Computed values

crystal & symmetry & case & experiment & theory & remark & ionization energy [eV] \\
\hline
defect stannite ZnIn$_{2}$Se$_{4}$ & - & (101)-oriented surface, t$_{film}$ = 15.7 Å & - & HSE06@PBE & - & 6.41 \\
ordered MgS$_{0.5}$Se$_{0.5}$ & P3m1 & (11-20)-oriented surface, t$_{film}$ = 6.2 Å & - & PBE+D3(BJ) & - & 6.06 \\
wurtzite CuCl & P63mc & (10-10) surface, 6.6 Å film & - & DFT-PBEsol & doubtful: the cells may differ in a second way, such as a distortion that only some of them made, so their differences needn't come from the stated change & 5.24 \\
ordered Ga$_{0.5}$Al$_{0.5}$As & P3m1 & (11-20)-oriented surface, t$_{film}$ = 8.0 Å & - & PBE+D3 & - & 5.28 \\
β-CsCl & - & (001)-oriented surface, t$_{film}$ = 6.9 Å & CsCl (Pm-3m): ionisation energy = 7.71 eV (photoelectric threshold) & HSE06@PBE & - & 6.77 \\
alpha-cristobalite SiO$_{2}$ & P4$_{1}$2$_{1}$2 & (001)-oriented surface, t$_{film}$ = 21.1 Å & SiO2 (amorphous): ionisation energy = 9.4 eV & HSE06@PBE & - & 9.47 \\
corundum-type Rh$_{2}$O$_{3}$ & - & (0001)-oriented surface, t$_{film}$ = 7.0 Å & - & WC & - & 4.90 \\
GeS2 & P3221 & (10-11) surface, 8.0 Å film & - & DFT-PBE & - & 6.03 \\